Computed values

## Ca2GaGeN (space group P21/m), temperature: 300
Boltzmann equation in PET-MAD, on a structure that the potential relaxed and DFT didn't results
relative coherence contribution to the lattice thermal conductivity at 300 K (BTE, machine-learned potential): 5.04 %
4ph share of the total scattering rate of heat-carrying phonons at 300 K (phonon BTE with an ML potential): 6.1 %
phonon mean free path at 50% cumulative lattice thermal conductivity at 300 K (BTE, machine-learning potential): 34.7 nm
lattice contribution to the a-axis thermal conductivity at 300 K (MLFF + BTE): 3.23 W/(m K)
lattice contribution to the thermal conductivity along b at 300 K (Boltzmann transport, ML interatomic potential): 4.05 W/(m K)
c-axis lattice thermal conductivity at 300 K from the Boltzmann transport equation with a machine-learned potential: 1.90 W/(m K)

## Mg₂Sn₂AsP₃ (space group #5), temperature: 300
Boltzmann equation in PET-MAD, on a structure that the potential relaxed and DFT didn't results
relative coherence contribution to the lattice thermal conductivity at 300 K (BTE, machine-learned potential): 0.53 %
4ph share of the total scattering rate of heat-carrying phonons at 300 K (phonon BTE with an ML potential): 7.8 %
phonon mean free path at 50% cumulative lattice thermal conductivity at 300 K (BTE, machine-learning potential): 203.7 nm
lattice contribution to the a-axis thermal conductivity at 300 K (MLFF + BTE): 14.66 W/(m K)
lattice contribution to the thermal conductivity along b at 300 K (Boltzmann transport, ML interatomic potential): 12.63 W/(m K)
c-axis lattice thermal conductivity at 300 K from the Boltzmann transport equation with a machine-learned potential: 13.24 W/(m K)

## SrZrN₂ (space group #166), temperature: 300
Boltzmann equation in PET-MAD, on a structure that the potential relaxed and DFT didn't results
relative coherence contribution to the lattice thermal conductivity at 300 K (BTE, machine-learned potential): 4.81 %
4ph share of the total scattering rate of heat-carrying phonons at 300 K (phonon BTE with an ML potential): 16.7 %
phonon mean free path at 50% cumulative lattice thermal conductivity at 300 K (BTE, machine-learning potential): 11.4 nm
lattice contribution to the a-axis thermal conductivity at 300 K (MLFF + BTE): 6.94 W/(m K)
lattice contribution to the thermal conductivity along b at 300 K (Boltzmann transport, ML interatomic potential): 6.94 W/(m K)
c-axis lattice thermal conductivity at 300 K from the Boltzmann transport equation with a machine-learned potential: 6.09 W/(m K)

## Cd₂Ge₂As₃P (space group #5), temperature: 300
Boltzmann equation in PET-MAD, on a structure that the potential relaxed and DFT didn't results
relative coherence contribution to the lattice thermal conductivity at 300 K (BTE, machine-learned potential): 1.00 %
4ph share of the total scattering rate of heat-carrying phonons at 300 K (phonon BTE with an ML potential): 11.0 %
phonon mean free path at 50% cumulative lattice thermal conductivity at 300 K (BTE, machine-learning potential): 203.4 nm
lattice contribution to the a-axis thermal conductivity at 300 K (MLFF + BTE): 7.89 W/(m K)
lattice contribution to the thermal conductivity along b at 300 K (Boltzmann transport, ML interatomic potential): 7.13 W/(m K)
c-axis lattice thermal conductivity at 300 K from the Boltzmann transport equation with a machine-learned potential: 7.91 W/(m K)

## Ba2CdAs2 (space group Cmc21), temperature: 300
Boltzmann equation in PET-MAD, on a structure that the potential relaxed and DFT didn't results
relative coherence contribution to the lattice thermal conductivity at 300 K (BTE, machine-learned potential): 9.89 %
4ph share of the total scattering rate of heat-carrying phonons at 300 K (phonon BTE with an ML potential): 6.8 %
phonon mean free path at 50% cumulative lattice thermal conductivity at 300 K (BTE, machine-learning potential): 19.6 nm
lattice contribution to the a-axis thermal conductivity at 300 K (MLFF + BTE): 1.60 W/(m K)
lattice contribution to the thermal conductivity along b at 300 K (Boltzmann transport, ML interatomic potential): 0.80 W/(m K)
c-axis lattice thermal conductivity at 300 K from the Boltzmann transport equation with a machine-learned potential: 1.08 W/(m K)